At the r2SCAN level, rhombohedral Mg2AlSbO6 in No. 148 shows a mean atomic volume of 10.1 Å³ per atom.
At the r²SCAN+rVV10 level, elpasolite Cs2LiLuCl6 shows a mean atomic volume of 27.4 Å³ per atom.
According to r²SCAN+rVV10, hexagonal InW3Te3 in No. 176 has a mean atomic volume of 25.6 Å³ per atom.
At the r2SCAN level, cubic HfCuGa in No. 216 shows a mean atomic volume of 17.2 Å³ per atom.